Calculated properties

Compound  Case  Functional  Remark  Result
4-atom palladium cluster supported on bare β-Si3N4(0001)  lowest-energy geometry found, no chemical reaction with the support  r2SCAN+rVV10  this method missed its lab check; a much lower form may have been missed; this method wrongly makes the bulk metal magnetic; the surface is metastable, as it has a lower form  formation energy per atom relative to the bulk metal 0.14 eV
a 3-atom Co cluster on TiN(111), with a full layer of O in the places of the next N, and H on one O in three  lowest form found, unreacted with the surface  r2SCAN+rVV10  this method missed its lab check; rests on an intact structure that is metastable against reacting with the surface; an idealized termination; the reference is hcp Co, though this method puts fcc lower  formation energy per atom relative to the bulk metal 2.44 eV
supported Mg2 cluster on low-cristobalite SiO2(101) covered with OSiMe3 at 2.4 groups/nm² and OH at 2.4 groups/nm²  lowest-energy geometry found, no chemical reaction with the support  r2SCAN+rVV10  this method missed its lab check; an atom lies within the surface  formation energy per atom relative to the bulk metal 1.59 eV; average binding energy per atom of the supported cluster, free-atom reference (positive = bound) 0.22 eV
Zn_4 on clean InP(110)  lowest-energy geometry found, no chemical reaction with the support  rev-vdW-DF2  the same calculation in r2SCAN+rVV10 missed its lab check; the flat form isn't level  formation energy per atom relative to the bulk metal 0.37 eV; average binding energy per atom of the supported cluster, free-atom reference (positive = bound) 0.73 eV
Ta_n (n = 3) on bare rutile-phase TiO2(110)  lowest-energy geometry found, no chemical reaction with the support  rev-vdW-DF2  the same calculation in r2SCAN+rVV10 missed its lab check; rests on an intact structure that is metastable against reacting with the surface; a cluster changed between flat and heaped in this method; depends on the slab's thickness  formation energy per atom relative to the bulk metal 1.94 eV; average binding energy per atom of the supported cluster, free-atom reference (positive = bound) 6.32 eV
5-atom aluminum cluster supported on monolayer SnS2 in the 1T phase  lowest-energy geometry found, no chemical reaction with the support  rev-vdW-DF2  the same calculation in r2SCAN+rVV10 missed its lab check; a larger cell may hold a lower, longer shape; rests on an intact structure that is metastable against reacting with the surface  formation energy per atom relative to the bulk metal 0.50 eV; average binding energy per atom of the supported cluster, free-atom reference (positive = bound) 2.85 eV
adsorbed cobalt cluster of 2 atoms on clean monoclinic ZrO2(-111)  lowest-energy geometry found, no chemical reaction with the support  rev-vdW-DF2  the same calculation in r2SCAN+rVV10 missed its lab check  formation energy per atom relative to the bulk metal 2.45 eV; average binding energy per atom of the supported cluster, free-atom reference (positive = bound) 2.72 eV
Ni_2 adsorbed on C54-phase TiSi2(001), clean surface  lowest-energy configuration found, surface reaction allowed  RPBE  the same calculation in r2SCAN+rVV10 missed its lab check; it reacts with the surface, and a lower structure may well be missing; the thin slab distorts; the surface is metastable, as it has a lower form  formation energy per atom relative to the bulk metal -0.65 eV; average binding energy per atom of the supported cluster, free-atom reference (positive = bound) 4.79 eV